Ni3Mo2O8(TeO3) in C2/m, #12, (001) surface plane, terminated by 2 O, with O beneath, from the bulk band edges by HSE06 -> electron affinity χ 4.61 eV